KFeAs2O7 (space group P-1) / r2SCAN+U / B0 43 GPa
CdC₆O₄Cl₂·3H₂O (space group C2/c, no. 15) / r2SCAN+rVV10 / heat of formation -0.8 eV/atom
Ca₂Ru₂Ga (space group Immm, no. 71) / r2SCAN / average interband ε₂ between 800 and 2500 nm 18
Li₆Ni₅O₁₀ (space group P-1, no. 2) / r2SCAN+U / mean Bader charge on lithium atoms 0.89 e / mean Bader charge on nickel atoms 1.40 e / mean Bader charge on oxygen atoms -1.23 e